Relaxed structures from a DFT study of AlH(CH3)2 adsorbed on Al/Ni-terminated NiAl(110) precovered with 3.0 (EtCp) per nm²

They can include metastable forms and reference structures, such as a clean host or a free molecule. Learned potentials proposed many of the starting structures, and made any amorphous part.

A slab (Al57C37H52Ni56), relaxed in rev-vdW-DF2 with the first 56 atoms held:
202
Lattice="14.112 0 0 -4.704 11.6418 0 0 0 27.5" pbc="T T F"
Ni 0 0 6
Ni 7.056 0 6
Al 4.704 0.832 6
Al 11.76 0.832 6
Ni 2.352 1.663 6
Ni 9.408 1.663 6
Al 0 2.495 6
Al 7.056 2.495 6
Ni 4.704 3.326 6
Ni 11.76 3.326 6
Al 2.352 4.158 6
Al 9.408 4.158 6
Ni 0 4.989 6
Ni 7.056 4.989 6
Al -2.352 5.821 6
Al 4.704 5.821 6
Ni 2.352 6.652 6
Ni 9.408 6.652 6
Al 0 7.484 6
Al 7.056 7.484 6
Ni -2.352 8.316 6
Ni 4.704 8.316 6
Al 2.352 9.147 6
Al 9.408 9.147 6
Ni 0 9.979 6
Ni 7.056 9.979 6
Al -2.352 10.81 6
Al 4.704 10.81 6
Ni 3.528 0 8.037
Ni 10.584 0 8.037
Al 1.176 0.832 8.037
Al 8.232 0.832 8.037
Ni 5.88 1.663 8.037
Ni 12.936 1.663 8.037
Al 3.528 2.495 8.037
Al 10.584 2.495 8.037
Ni 1.176 3.326 8.037
Ni 8.232 3.326 8.037
Al -1.176 4.158 8.037
Al 5.88 4.158 8.037
Ni 3.528 4.989 8.037
Ni 10.584 4.989 8.037
Al 1.176 5.821 8.037
Al 8.232 5.821 8.037
Ni -1.176 6.652 8.037
Ni 5.88 6.652 8.037
Al 3.528 7.484 8.037
Al 10.584 7.484 8.037
Ni 1.176 8.316 8.037
Ni 8.232 8.316 8.037
Al -1.176 9.147 8.037
Al 5.88 9.147 8.037
Ni -3.528 9.979 8.037
Ni 3.528 9.979 8.037
Al 1.176 10.81 8.037
Al 8.232 10.81 8.037
Al 4.673 0.814 10.039
Al 7.088 2.512 10.009
Ni 11.782 3.315 10.017
Ni 4.725 3.362 10.034
Al 9.424 4.149 9.996
Ni 9.388 6.635 10.008
Al 9.421 9.123 10.028
Al 2.362 9.153 10.044
Ni 7.053 9.983 10.027
Ni 7.108 0.017 10.087
Al 11.778 0.837 10.085
Ni 2.311 1.642 10.072
Ni 9.419 1.627 10.105
Al -0.014 2.489 10.086
Al 2.33 4.135 10.1
Ni 7.042 5.005 10.093
Al -2.331 5.811 10.071
Al 4.715 5.836 10.059
Al 0.003 7.467 10.117
Al 7.052 7.465 10.071
Ni -2.353 8.294 10.112
Ni 4.722 8.33 10.075
Ni 0.008 9.962 10.088
Al -2.335 10.79 10.09
Al 4.71 10.813 10.1
Ni -4.689 11.618 10.059
Ni 0.027 4.994 10.171
Ni 2.306 6.59 10.163
Ni 5.912 1.7 11.864
Ni 8.285 3.371 11.928
Al 1.204 0.712 12.039
Al 3.549 2.509 11.982
Ni 10.532 4.912 11.957
Ni 3.612 4.964 12.023
Al 3.518 7.504 11.999
Ni 8.277 8.297 12.012
Al 8.244 10.734 12.015
Al 1.181 10.892 12.041
Al 10.617 2.501 12.103
Al -1.25 4.157 12.112
Al 8.258 5.824 12.133
Ni 5.882 6.684 12.148
Al 10.539 7.351 12.067
Ni 1.213 8.453 12.07
Al 5.949 9.136 12.059
Al -1.207 9.191 12.075
Ni -3.573 9.862 12.122
Ni 3.525 9.955 12.119
Ni 5.95 11.612 12.1
Ni 3.554 0.069 12.198
Ni 12.973 1.585 12.156
Ni 1.109 3.235 12.157
Al 5.96 4.073 12.203
Ni -1.214 6.66 12.163
Al 8.199 0.963 12.261
Al 1.213 5.705 12.345
H -3.296 9.897 13.652
C 0.343 1.657 13.874
C 4.48 6.299 13.919
C 0.191 8.742 13.898
C 4.096 4.886 14.035
C -0.987 7.845 13.954
C 1.363 7.917 14.027
C 4.488 9.758 13.991
C 5.734 10.567 13.952
C 10.042 0.307 14.054
H 0.972 0.785 14.133
C -0.506 6.507 14.139
C 3.383 10.672 14.115
H 3.755 7.06 14.224
Al 9.366 8.888 14.2
C 8.589 0.411 14.265
C 3.526 0.566 14.339
H 5.706 1.133 14.313
H 3.105 1.581 14.255
C 13.056 1.567 14.277
C 0.834 2.975 14.296
C 5.876 6.411 14.301
C 0.983 6.504 14.309
H 0.146 9.749 14.32
H 3.112 4.606 14.4
H -1.928 8.188 14.382
H 6.654 10.197 14.406
H 12.584 0.608 14.469
H 10.687 1.058 14.497
C 5.282 4.191 14.504
H 2.25 8.328 14.514
H 4.49 8.777 14.469
H 2.425 10.385 14.549
H 1.874 3.117 14.597
H -1.145 5.759 14.599
H 6.371 7.33 14.611
C 6.32 5.112 14.711
C 4.927 0.529 14.777
H 5.293 3.152 14.834
H 8.094 3.946 14.772
H 10.616 6.5 14.808
C 12.756 2.736 15.058
H 10.696 3.316 15.071
C -0.237 3.548 15.061
H 8.332 5.638 15.174
C 7.644 4.794 15.318
C 10.209 7.402 15.292
C -1.871 11.352 15.3
H 8.722 2.209 15.4
H -2.946 11.188 15.358
C 8.201 1.243 15.478
H 7.129 1.476 15.5
H -0.172 4.454 15.643
C 1.57 6.062 15.667
H 2.613 6.41 15.72
H 8.212 10.912 15.695
C 11.483 3.015 15.797
H 1.631 4.974 15.79
C 8.551 9.871 15.754
C 0.34 11.328 15.862
H 9.395 7.075 15.963
H -3.13 7.827 15.957
H 7.714 9.273 16.162
C -0.97 10.815 16.193
H 11.127 2.079 16.262
H 11.792 5.086 16.442
H 1.259 11.084 16.394
H 9.342 9.842 16.526
H 9.687 0.369 16.834
C 8.603 0.561 16.795
C 7.521 4.462 16.812
H 0.825 7.772 16.797
C 11.603 4.093 16.875
H -0.23 6.348 16.9
C 0.821 6.673 16.857
H 3.394 11.233 16.919
H 6.844 3.61 16.972
H -1.121 8.819 16.952
H 8.502 4.204 17.236
C -1.294 9.854 17.3
H 7.122 5.32 17.374
H 10.671 4.169 17.451
H -2.373 9.918 17.519
H 12.417 3.86 17.578
H 8.338 1.19 17.659
H 1.3 6.386 17.805
H 0.59 9.953 18.409
C -0.489 10.083 18.582
H -0.644 11.101 18.968
H -0.786 9.37 19.365

A slab (Al57C37H52Ni56), relaxed in rev-vdW-DF2 with the first 56 atoms held:
202
Lattice="14.112 0 0 -4.704 11.6418 0 0 0 27.5" pbc="T T F"
Ni 0 0 6
Ni 7.056 0 6
Al 4.704 0.832 6
Al 11.76 0.832 6
Ni 2.352 1.663 6
Ni 9.408 1.663 6
Al 0 2.495 6
Al 7.056 2.495 6
Ni 4.704 3.326 6
Ni 11.76 3.326 6
Al 2.352 4.158 6
Al 9.408 4.158 6
Ni 0 4.989 6
Ni 7.056 4.989 6
Al -2.352 5.821 6
Al 4.704 5.821 6
Ni 2.352 6.652 6
Ni 9.408 6.652 6
Al 0 7.484 6
Al 7.056 7.484 6
Ni -2.352 8.316 6
Ni 4.704 8.316 6
Al 2.352 9.147 6
Al 9.408 9.147 6
Ni 0 9.979 6
Ni 7.056 9.979 6
Al -2.352 10.81 6
Al 4.704 10.81 6
Ni 3.528 0 8.037
Ni 10.584 0 8.037
Al 1.176 0.832 8.037
Al 8.232 0.832 8.037
Ni 5.88 1.663 8.037
Ni 12.936 1.663 8.037
Al 3.528 2.495 8.037
Al 10.584 2.495 8.037
Ni 1.176 3.326 8.037
Ni 8.232 3.326 8.037
Al -1.176 4.158 8.037
Al 5.88 4.158 8.037
Ni 3.528 4.989 8.037
Ni 10.584 4.989 8.037
Al 1.176 5.821 8.037
Al 8.232 5.821 8.037
Ni -1.176 6.652 8.037
Ni 5.88 6.652 8.037
Al 3.528 7.484 8.037
Al 10.584 7.484 8.037
Ni 1.176 8.316 8.037
Ni 8.232 8.316 8.037
Al -1.176 9.147 8.037
Al 5.88 9.147 8.037
Ni -3.528 9.979 8.037
Ni 3.528 9.979 8.037
Al 1.176 10.81 8.037
Al 8.232 10.81 8.037
Al 7.071 2.494 10.02
Ni 4.72 3.328 10.034
Al 2.319 4.139 10.041
Al 9.41 4.154 10.025
Al 4.717 5.814 10.039
Al 11.754 5.83 10.035
Ni 2.303 6.621 10.041
Ni 9.413 6.67 10.038
Al -0.003 7.483 10.038
Al 9.434 9.172 10.027
Ni 0.005 0.007 10.086
Al 4.68 0.813 10.061
Al 11.765 0.838 10.105
Ni 9.437 1.634 10.067
Ni 2.349 1.671 10.05
Al -0.006 2.494 10.066
Ni 11.805 3.33 10.104
Ni -0.016 4.982 10.14
Ni 7.036 4.975 10.14
Al 7.076 7.447 10.108
Ni -2.369 8.348 10.067
Ni 4.765 8.338 10.086
Al 2.352 9.125 10.069
Ni -0.015 9.957 10.061
Ni 7.046 9.961 10.07
Al -2.332 10.826 10.095
Al 4.707 10.795 10.124
Ni 2.371 11.616 10.054
Ni 5.92 1.673 11.917
Ni 3.482 4.969 11.91
Ni -1.194 6.676 11.944
Al 3.54 7.462 11.943
Ni 8.227 3.348 11.956
Ni 10.557 4.979 11.95
Ni 8.392 8.37 11.987
Al 1.17 10.796 12.032
Ni 10.534 0.079 12.139
Al 1.26 0.798 12.074
Al 8.201 0.89 12.109
Ni 13.015 1.654 12.114
Al 3.534 2.533 12.066
Al 10.569 2.554 12.132
Ni 1.141 3.333 12.055
Ni 5.85 6.503 12.086
Ni 1.104 8.257 12.081
Al 6.003 9.026 12.123
Al -1.222 9.176 12.111
Ni 3.433 9.944 12.135
Ni -3.567 10.009 12.142
Al 8.192 10.825 12.053
Ni 3.623 0.05 12.223
Al 8.274 5.821 12.221
Al 10.614 7.42 12.162
Al 5.867 4.062 12.314
Al -1.252 4.235 12.259
Al 1.192 5.832 12.253
H -3.427 10.537 13.604
H 1.493 8.396 13.823
H 0.977 3.158 13.944
C -0.134 3.029 13.965
C 9.489 0.053 14.054
C 1.116 7.351 14.084
C 4.128 9.441 14.078
C 5.597 9.47 14.103
C 3.612 10.778 14.108
C 5.975 10.887 14.063
H 4.822 0.821 14.202
C 13.374 1.732 14.245
C 5.775 6.189 14.218
Al 9.631 9.124 14.237
C 3.804 0.432 14.323
H -0.123 0.841 14.395
H 3.083 6.231 14.379
H 5.015 6.949 14.395
H 9.455 1.039 14.526
C 7.162 6.425 14.537
H 7.64 7.4 14.502
H 3.562 8.616 14.523
H 6.918 11.222 14.478
C -0.99 4.031 14.558
C 5.528 4.799 14.595
H 11.126 6.83 14.648
H 6.732 0.469 14.696
H 2.801 2.433 14.71
H 4.537 4.36 14.716
H -0.724 5.079 14.688
C 2.08 6.455 14.739
H 1.581 10.404 14.698
H -0.922 7.974 14.832
H 6.132 8.796 14.775
C 2.834 1.361 14.916
C 2.397 11.105 14.943
C 12.218 1.995 15.046
C 7.727 5.244 15.036
C -0.023 7.388 14.993
H -0.453 9.952 14.971
C 6.715 4.253 15.115
C -1.069 10.841 15.08
C 12.066 3.366 15.236
C 10.566 7.612 15.182
H 7.745 2.396 15.349
H 8.767 5.109 15.319
H 11.586 1.244 15.518
H 5.982 2.298 15.538
H 8.423 11.011 15.739
C 6.865 2.918 15.765
H 10.873 5.04 15.806
H 9.775 7.117 15.772
C 8.642 9.936 15.773
C 2.124 0.722 15.916
C 1.537 5.984 15.927
H -2.854 8.08 15.904
H 10.079 3.465 16.005
H 7.705 9.41 16.013
C -2.089 11.007 15.992
C 11.039 3.999 16.119
C 0.245 6.588 16.083
H 2.61 4.181 16.367
C 2.693 11.007 16.445
H 0.833 2.327 16.499
H 9.314 9.778 16.634
H 8.214 0.042 16.736
H 2.986 9.982 16.718
H -2.44 10.258 16.702
C 1.174 1.354 16.889
C 2.206 5.06 16.901
H -0.427 6.411 16.925
H 0.27 0.731 17.006
H 4.137 6.079 16.994
H 1.797 11.273 17.027
C 7.016 3.058 17.289
H 7.903 3.657 17.544
C 11.455 3.974 17.598
H 1.457 4.669 17.609
H 6.138 3.563 17.719
H -1.703 4.503 17.742
C 3.346 5.735 17.679
H 7.116 2.073 17.768
H 11.59 2.941 17.951
H 2.711 2.191 18.195
H 10.695 4.459 18.23
H 2.976 6.609 18.235
C 1.819 1.551 18.27
H 3.801 5.037 18.399
H 2.135 0.589 18.699
H 1.113 2.022 18.97

A slab (Al57C37H52Ni56), relaxed in rev-vdW-DF2 with the first 56 atoms held:
202
Lattice="14.112 0 0 -4.704 11.6418 0 0 0 27.5" pbc="T T F"
Ni 0 0 6
Ni 7.056 0 6
Al 4.704 0.832 6
Al 11.76 0.832 6
Ni 2.352 1.663 6
Ni 9.408 1.663 6
Al 0 2.495 6
Al 7.056 2.495 6
Ni 4.704 3.326 6
Ni 11.76 3.326 6
Al 2.352 4.158 6
Al 9.408 4.158 6
Ni 0 4.989 6
Ni 7.056 4.989 6
Al -2.352 5.821 6
Al 4.704 5.821 6
Ni 2.352 6.652 6
Ni 9.408 6.652 6
Al 0 7.484 6
Al 7.056 7.484 6
Ni -2.352 8.316 6
Ni 4.704 8.316 6
Al 2.352 9.147 6
Al 9.408 9.147 6
Ni 0 9.979 6
Ni 7.056 9.979 6
Al -2.352 10.81 6
Al 4.704 10.81 6
Ni 3.528 0 8.037
Ni 10.584 0 8.037
Al 1.176 0.832 8.037
Al 8.232 0.832 8.037
Ni 5.88 1.663 8.037
Ni 12.936 1.663 8.037
Al 3.528 2.495 8.037
Al 10.584 2.495 8.037
Ni 1.176 3.326 8.037
Ni 8.232 3.326 8.037
Al -1.176 4.158 8.037
Al 5.88 4.158 8.037
Ni 3.528 4.989 8.037
Ni 10.584 4.989 8.037
Al 1.176 5.821 8.037
Al 8.232 5.821 8.037
Ni -1.176 6.652 8.037
Ni 5.88 6.652 8.037
Al 3.528 7.484 8.037
Al 10.584 7.484 8.037
Ni 1.176 8.316 8.037
Ni 8.232 8.316 8.037
Al -1.176 9.147 8.037
Al 5.88 9.147 8.037
Ni -3.528 9.979 8.037
Ni 3.528 9.979 8.037
Al 1.176 10.81 8.037
Al 8.232 10.81 8.037
Al 4.673 0.818 10.04
Al 7.086 2.517 10.011
Ni 11.781 3.319 10.017
Ni 4.726 3.366 10.031
Al 9.419 4.15 10
Ni 9.381 6.631 10.015
Al 9.42 9.122 10.023
Al 2.364 9.155 10.042
Ni 7.052 9.98 10.025
Ni 7.104 0.02 10.086
Al 11.778 0.838 10.084
Ni 2.312 1.644 10.076
Ni 9.418 1.633 10.101
Al -0.014 2.49 10.09
Al 2.332 4.135 10.104
Ni 7.041 5.007 10.094
Al -2.332 5.812 10.073
Al 4.716 5.839 10.059
Al 0.005 7.469 10.116
Al 7.047 7.462 10.073
Ni -2.354 8.293 10.112
Ni 4.722 8.33 10.075
Ni 0.009 9.964 10.088
Al -2.336 10.792 10.086
Al 4.708 10.816 10.099
Ni -4.689 11.619 10.059
Ni 0.028 4.996 10.171
Ni 2.308 6.591 10.169
Ni 5.911 1.706 11.87
Ni 8.277 3.376 11.938
Al 1.202 0.715 12.04
Al 3.556 2.511 11.989
Ni 10.527 4.915 11.959
Ni 3.633 4.957 12.021
Al 3.521 7.51 12.002
Ni 8.27 8.298 12.001
Al 8.241 10.736 12.012
Al 1.177 10.899 12.041
Al 10.614 2.504 12.098
Al -1.25 4.16 12.113
Al 10.537 7.354 12.068
Ni 1.218 8.462 12.065
Al 5.946 9.142 12.056
Al -1.211 9.193 12.073
Ni -3.578 9.87 12.108
Ni 3.519 9.965 12.118
Ni 5.953 11.612 12.097
Ni 3.55 0.061 12.191
Al 8.201 0.96 12.235
Ni 12.967 1.585 12.159
Ni 1.112 3.228 12.166
Al 5.961 4.078 12.224
Al 8.246 5.824 12.16
Ni -1.211 6.67 12.161
Ni 5.876 6.692 12.174
Al 1.217 5.702 12.344
H -3.321 9.916 13.64
C 0.358 1.658 13.891
C 4.478 6.338 13.893
C -0.974 7.874 13.947
C 0.21 8.764 13.896
C 4.107 4.92 14.039
C 1.376 7.932 14.021
C 4.465 9.777 14.002
C 5.722 10.567 13.954
C 10.049 0.313 14.052
C -0.5 6.531 14.127
C 3.375 10.705 14.128
H 0.984 0.785 14.151
H 3.041 1.5 14.237
H 3.731 7.085 14.187
Al 9.36 8.878 14.171
C 8.599 0.436 14.25
C 3.515 0.511 14.344
H 5.655 1.201 14.311
C 13.066 1.57 14.278
C 0.844 2.978 14.309
C 0.99 6.519 14.299
C 5.853 6.478 14.344
H 0.169 9.77 14.319
H 3.109 4.642 14.372
H -1.909 8.222 14.382
H 6.638 10.188 14.407
H 12.597 0.612 14.48
H 10.704 1.057 14.489
H 2.263 8.34 14.511
H 4.454 8.795 14.477
H 1.883 3.125 14.614
C 5.266 4.266 14.618
H -1.14 5.789 14.597
H 6.312 7.419 14.642
H 2.407 10.435 14.553
H 10.711 6.516 14.681
C 4.911 0.564 14.788
C 6.274 5.204 14.856
C 12.757 2.747 15.046
H 5.277 3.236 14.975
H 10.697 3.31 14.999
C -0.235 3.559 15.057
H 8.413 5.259 15.051
H 8.704 2.316 15.226
C 10.233 7.365 15.193
C -1.843 11.28 15.315
C 8.196 1.353 15.391
H 7.122 1.57 15.384
H -2.91 11.063 15.358
H -0.177 4.472 15.63
C 7.523 4.959 15.633
C 1.562 6.086 15.668
H 2.601 6.444 15.733
C 8.544 9.823 15.746
H 8.257 10.882 15.703
C 11.467 3.029 15.751
H 7.622 3.881 15.813
H 1.631 4.999 15.796
H 9.398 6.951 15.779
H 10.943 7.782 15.931
C 0.36 11.397 15.895
H 7.668 9.259 16.117
H 11.107 2.098 16.22
C -0.92 10.822 16.233
H 11.744 5.11 16.38
H 1.281 11.208 16.448
H 9.31 9.736 16.538
H 0.739 7.794 16.749
H 9.67 0.582 16.822
C 8.59 0.783 16.762
C 11.533 4.123 16.816
C 0.784 6.698 16.84
H 7.387 6.783 16.85
H -0.253 6.332 16.888
C 7.497 5.696 16.982
H 3.369 11.475 16.966
H -1.578 8.955 17.071
H 10.567 4.205 17.337
C -1.187 9.931 17.412
H 8.427 5.519 17.542
H 8.329 1.486 17.569
H 12.307 3.902 17.567
H 6.652 5.347 17.594
H 1.27 6.455 17.797
H -0.236 9.714 17.926
H -3.146 10.748 17.932
C -2.178 10.543 18.413
H -1.794 11.497 18.804
H -2.355 9.866 19.261

A slab (Al57C37H52Ni56), relaxed in rev-vdW-DF2 with the first 56 atoms held:
202
Lattice="14.112 0 0 -4.704 11.6418 0 0 0 27.5" pbc="T T F"
Ni 0 0 6
Ni 7.056 0 6
Al 4.704 0.832 6
Al 11.76 0.832 6
Ni 2.352 1.663 6
Ni 9.408 1.663 6
Al 0 2.495 6
Al 7.056 2.495 6
Ni 4.704 3.326 6
Ni 11.76 3.326 6
Al 2.352 4.158 6
Al 9.408 4.158 6
Ni 0 4.989 6
Ni 7.056 4.989 6
Al -2.352 5.821 6
Al 4.704 5.821 6
Ni 2.352 6.652 6
Ni 9.408 6.652 6
Al 0 7.484 6
Al 7.056 7.484 6
Ni -2.352 8.316 6
Ni 4.704 8.316 6
Al 2.352 9.147 6
Al 9.408 9.147 6
Ni 0 9.979 6
Ni 7.056 9.979 6
Al -2.352 10.81 6
Al 4.704 10.81 6
Ni 3.528 0 8.037
Ni 10.584 0 8.037
Al 1.176 0.832 8.037
Al 8.232 0.832 8.037
Ni 5.88 1.663 8.037
Ni 12.936 1.663 8.037
Al 3.528 2.495 8.037
Al 10.584 2.495 8.037
Ni 1.176 3.326 8.037
Ni 8.232 3.326 8.037
Al -1.176 4.158 8.037
Al 5.88 4.158 8.037
Ni 3.528 4.989 8.037
Ni 10.584 4.989 8.037
Al 1.176 5.821 8.037
Al 8.232 5.821 8.037
Ni -1.176 6.652 8.037
Ni 5.88 6.652 8.037
Al 3.528 7.484 8.037
Al 10.584 7.484 8.037
Ni 1.176 8.316 8.037
Ni 8.232 8.316 8.037
Al -1.176 9.147 8.037
Al 5.88 9.147 8.037
Ni -3.528 9.979 8.037
Ni 3.528 9.979 8.037
Al 1.176 10.81 8.037
Al 8.232 10.81 8.037
Al 4.648 0.818 10.039
Al -0.019 2.502 10.012
Al 7.086 2.513 10.002
Al 2.355 4.167 10.036
Al 9.404 4.193 10.009
Ni -0.008 5.016 10.017
Ni 9.376 6.711 9.985
Al 9.405 9.186 10.043
Ni 2.351 11.636 10.041
Ni 0.018 -0.001 10.08
Al 11.759 0.837 10.082
Ni 2.301 1.638 10.068
Ni 9.464 1.687 10.097
Ni 11.727 3.333 10.088
Ni 4.727 3.362 10.057
Ni 7.025 5.022 10.075
Al 4.699 5.838 10.09
Al -2.335 5.859 10.058
Ni 2.342 6.654 10.059
Al -0.017 7.483 10.086
Al 7.026 7.48 10.124
Ni -2.365 8.348 10.102
Ni 4.717 8.35 10.141
Al 2.325 9.155 10.065
Ni -0.055 9.95 10.058
Ni 7.019 9.975 10.099
Al -2.371 10.84 10.119
Al 4.695 10.826 10.143
Ni 5.897 1.691 11.854
Ni 1.139 3.306 11.926
Ni 8.291 3.363 11.914
Ni 10.554 5.012 11.896
Ni 12.976 1.731 11.968
Al 3.505 2.527 11.983
Al 3.466 7.53 12.033
Ni 8.304 8.396 12.007
Al 1.087 10.859 12.011
Ni 10.578 0.184 12.133
Al 8.199 0.918 12.083
Al -1.143 4.189 12.07
Ni 3.493 4.987 12.075
Al 1.169 5.764 12.104
Al 8.252 5.867 12.107
Al 10.522 7.436 12.072
Ni 1.12 8.319 12.111
Al -1.258 9.209 12.098
Ni 3.335 10.033 12.132
Al 8.193 10.888 12.107
Ni 3.506 0.075 12.215
Al 5.974 4.072 12.186
Ni 5.801 6.558 12.202
Ni -1.195 6.689 12.162
Al 5.957 9.095 12.2
Ni -3.585 9.991 12.153
Al 1.133 0.868 12.323
Al 10.629 2.623 12.519
H -3.229 10.111 13.66
C -0.668 7.905 13.934
C 9.436 0.291 13.992
C 3.495 11.098 14.038
C 4.724 6.283 14.126
C 3.927 9.725 14.086
C 5.397 9.665 14.143
C 5.865 11.057 14.082
H 4.449 1.034 14.179
H 11.49 4.09 14.235
C 3.867 5.088 14.157
C 0.761 8.15 14.193
H -1.402 8.668 14.247
Al 9.451 9.062 14.233
C 3.491 0.515 14.326
C -0.932 6.518 14.284
C 6.087 5.866 14.351
H 9.429 1.268 14.485
H 2.122 2.335 14.546
C 4.726 3.982 14.452
C 6.054 4.419 14.509
H 2.832 5.102 14.482
H 4.363 7.248 14.489
H 1.119 9.127 14.516
H 1.375 11.144 14.535
C 10.931 3.201 14.577
H -1.915 6.16 14.57
H 3.303 8.97 14.567
H 6.786 11.38 14.554
H 6.896 1.045 14.679
H 4.385 2.967 14.651
H 7.244 7.656 14.692
C 2.358 1.31 14.84
H 6.912 3.812 14.797
C 1.258 6.957 14.824
C 0.267 5.983 14.884
H 10.348 6.584 14.936
H 5.867 8.986 14.861
C 2.323 11.604 14.861
H -0.022 3.859 14.994
H 8.098 6.161 15.012
H 12.632 1.804 15.086
H 9 4.259 15.079
C 7.118 6.651 15.119
H -0.394 10.235 15.188
C -1.162 11.002 15.204
H 2.251 6.866 15.263
C 11.674 2.232 15.383
C 9.734 3.507 15.361
C 10.264 7.598 15.355
H 8.503 11.25 15.427
C 0.302 4.694 15.644
C 8.562 10.172 15.63
H -2.863 7.896 15.749
C 1.8 0.663 15.932
H 7.564 9.816 15.927
H 1.336 4.469 15.958
C -2.187 11.073 16.123
H 9.595 7.525 16.229
H 0.187 1.985 16.409
C 2.529 11.34 16.357
C 10.945 1.949 16.512
C 9.737 2.751 16.514
H 9.216 10.046 16.51
H -1.655 4.947 16.597
C 6.751 6.734 16.608
H 2.529 10.26 16.572
H 8.195 0.112 16.694
H 5.791 7.255 16.75
H 6.428 0.163 16.946
C 0.827 1.245 16.909
C -0.608 4.769 16.883
H -2.392 10.346 16.91
H 6.655 5.729 17.048
H 7.744 3.07 17.241
H 7.521 7.283 17.17
H 0.16 0.465 17.306
H 11.211 1.222 17.283
H -0.581 3.831 17.452
H -0.289 5.589 17.544
C 8.748 2.842 17.639
H 2.203 2.739 17.723
C 1.564 1.917 18.081
H 8.666 1.871 18.157
H 9.2 4.908 18.174
H 2.211 1.195 18.601
C 9.148 3.921 18.659
H 0.852 2.326 18.813
H 10.141 3.707 19.082
H 8.426 3.977 19.487
